Calculated properties

At the r2SCAN level, La<sub>2</sub>Pd<sub>4</sub>Ge<sub>3</sub>P (space group P-4m2) shows a reflectance (450 nm) of 42 %, a reflectance (550 nm) of 48 %, a reflectance (633 nm) of 47 % and a reflectance (650 nm) of 47 %.
At the r2SCAN level, Y<sub>6</sub>TeSe<sub>3</sub>S<sub>2</sub> (space group C2/m) shows a reflectance (450 nm) of 24 %, a reflectance (550 nm) of 53 %, a reflectance (633 nm) of 65 % and a reflectance (650 nm) of 66 %.
According to r2SCAN, Ba<sub>2</sub>AuSi (barium gold silicide) (space group Cmcm) has a reflectance (450 nm) of 31 %, a reflectance (550 nm) of 37 %, a reflectance (633 nm) of 36 % and a reflectance (650 nm) of 37 %.
According to r2SCAN, VW<sub>5</sub>Mo<sub>2</sub> intermetallic (space group I4/mmm) has a reflectance (450 nm) of 53 %, a reflectance (550 nm) of 54 %, a reflectance (633 nm) of 58 % and a reflectance (650 nm) of 59 %.
According to r2SCAN, Ba<sub>2</sub>SrZn<sub>9</sub> intermetallic (space group R-3m) has a reflectance (450 nm) of 60 %, a reflectance (550 nm) of 57 %, a reflectance (633 nm) of 56 % and a reflectance (650 nm) of 56 %.
According to r2SCAN, HoGa (space group Cmcm) has a reflectance (450 nm) of 37 %, a reflectance (550 nm) of 45 %, a reflectance (633 nm) of 47 % and a reflectance (650 nm) of 47 %.
At the r2SCAN level, Ti<sub>5</sub>AlSb<sub>3</sub> (titanium aluminum antimonide) (space group P6<sub>3</sub>/mcm) shows a reflectance (450 nm) of 42 %, a reflectance (550 nm) of 48 %, a reflectance (633 nm) of 52 % and a reflectance (650 nm) of 53 %.
According to r2SCAN, Ni<sub>4</sub>SnAs<sub>3</sub> (nickel tin arsenide) (space group Imm2) has a reflectance (450 nm) of 40 %, a reflectance (550 nm) of 55 %, a reflectance (633 nm) of 62 % and a reflectance (650 nm) of 63 %.